First-principles data

| Formula | Space group | System | Theory | Remark | Result | experimental value |
|---|---|---|---|---|---|---|
| AuCu5 | P-62m, hexagonal | - | LDA | - | average volume per atom 12.1 Å3/atom | - |
| InS3Y | Cmc21, orthorhombic | - | rVV10 | - | calculated min. direct gap 1.560 eV | - |
| Ag2BaMgZn | Imm2, orthorhombic | - | HSE06 | - | formation energy per atom -0.18 eV per atom | - |
| Ta3Nb2Rh | P4/mmm | - | r2SCAN | - | average volume per atom 17.3 Å3/atom | - |
| CuPd2Sn | Fm-3m | - | r2SCAN | - | average volume per atom 15.4 Å3/atom | - |
| Tl2HgSiSe4 | I-42m | - | LDA | - | average volume per atom 25.0 Å3/atom | - |
| CoGeW | P63mc, hexagonal | lattice parameters set to NbCoGe values | HSE12s+SOC | - | calculated Eg 0.00 eV | - |
| AsKNa2S4 | I-42m, tetragonal | - | HSE06 | - | a-axis length 7.145 Å; lattice parameter c 8.283 Å; ρ 2.264 g/cm³; mean distance to the closest neighbouring atom 2.475 Å; mean interatomic distance between sodium and its 4 nearest neighbouring atoms 2.764 Å | - |
| Co2Si | Fm-3m, cubic | (001) biaxial strain, ε = +1% | WC | doubtful | magnetic moment 0.13 μB/atom | - |
| Cl3HRb4 | Cmmm, orthorhombic | at 4 GPa | PET-MAD-S 1.6+D3(BJ) (machine-learned potential) | - | average volume per atom 28.2 Å3/atom | - |
| Se6Sn2Ti | C2/m, monoclinic | - | r2SCAN+D3(BJ) | - | mean distance between the titanium site and the 6 closest atoms 2.595 Å | - |
| Be2Mg2STe3 | P-4m2, tetragonal | - | MACE-MPA-0 (machine-learned potential) | - | average volume per atom 25.6 Å3/atom | - |
| AlBr4Cl2Lu | C2, monoclinic | - | GAM | doubtful: it includes the strain energy of another functional's geometry | formation energy per atom -1.39 eV per atom | - |
| Cu4Mo | I4/m, tetragonal | - | HSE06 | - | N(E) within ~0.2 eV of EF 0.518 states/eV per atom | - |
| AuLaPbSeTe2 | Cmcm, orthorhombic | - | PBEsol | without LO-TO splitting | ω_max(Γ) 155 cm^-1 | - |
| O6PbSe2 | P21/c, monoclinic | - | SCAN+rVV10 | - | average volume per atom 15.6 Å3/atom | - |
| Ta5V | P4/mmm, tetragonal | - | r2SCAN+D3(BJ)-ATM | - | N(E) within ~0.2 eV of EF 1.403 states/eV per atom | - |
| S3Se3V2Zr | P3m1, trigonal | - | r2SCAN | - | N(E) within ~0.2 eV of EF 0.366 states/eV per atom; degree of spin polarisation around EF 81.46 %; max. atomic spin moment ms 1.356 μ_B | - |
| Ni10SiSn | C2/m, monoclinic | - | PBEsol | - | N(E) within ~0.4 eV of EF 1.262 states/eV per atom; degree of spin polarisation around EF -14.41 %; Hill-averaged shear modulus GH 74.68 GPa; Hill Young's modulus EH 200.9 GPa; largest normal-mode wavenumber at the simulation cell's Brillouin-zone center 318.2 cm^-1; max. atomic spin moment ms 0.164 μ_B | - |
| AsH2O6PZr | P3m1, trigonal | - | mBJ | - | calculated Eg 5.48 eV | - |
| CsCl-type BrCs | Pm-3m, cubic | - | PET-OMAD-S (machine-learned potential) | - | longitudinal sound speed in the polycrystalline material 2.434 km/s; speed of sound (shear waves, polycrystal) 1.398 km/s; elastic Debye temperature θD 137.4 K | longitudinal speed of sound 2.491 km/s (CsCl type, single crystal, 286 K, Hill average of single-crystal constants, ultrasonic pulse), transverse speed of sound 1.408 km/s (CsCl type, single crystal, 298 K, Hill average of single-crystal constants, ultrasonic pulse), Debye temperature 149 K (CsCl structure, 298 K, from elastic constants, from room-temperature elastic constants) |
| NPSr3 | Cm, monoclinic | - | r2SCAN+D4 | - | reciprocal of the direction-averaged inverse hole effective mass 1.026 m_e | - |
| AlBa2O5Sc | Imma, orthorhombic | - | HSE06 | - | calculated Eg 4.73 eV | - |
| Sr2Au3Ge | R-3m | -1.5% biaxial strain in the (0001) plane | r2SCAN-L | - | average volume per atom 22.8 Å3/atom | - |